DFT-PBE run on trigonal C₂Hf₂NZr (No. 156), (0001) biaxial strain, ε_∥ = +2.4% finished: density of states within about 0.4 eV of the Fermi energy = 0.180 states/eV per atom
LAK run on cubic Laves phase Ir₂Sc, neutral Ir-site vacancy, periodic cell with 24 atoms finished: density of states within about 0.4 eV of the Fermi energy = 0.718 states/eV per atom
DFT-PBEsol run on orthorhombic GePdPtSi (No. 26) finished: density of states within about 0.4 eV of the Fermi energy = 0.273 states/eV per atom, formation energy referenced to the Pmc21 phases of PdPtGe₂ and PdPtSi₂ = 6.208 meV atom⁻¹
DFT-r2SCAN run on rhombohedral CHf₂N (No. 166) finished: density of states within about 0.4 eV of the Fermi energy = 0.208 states/eV per atom
DFT (LDA) run on trigonal Ge₃Si₄Sn (No. 156), Bi substitutional on Sn, substitution level 1/4 finished: density of states within about 0.4 eV of the Fermi energy = 0.161 states/eV per atom
DFT-PBE run on cubic C₃GeSi₄ (No. 215) (remark: doubtful) finished: density of states within about 0.4 eV of the Fermi energy = 0.113 states/eV per atom
DFT-PBE run on TiGaAl (I-4m2) finished: density of states within about 0.4 eV of the Fermi energy = 0.444 states/eV per atom
PBE+D3(BJ) run on monoclinic Re₂S₃Se (No. 6) finished: density of states within about 0.4 eV of the Fermi energy = 0.301 states/eV per atom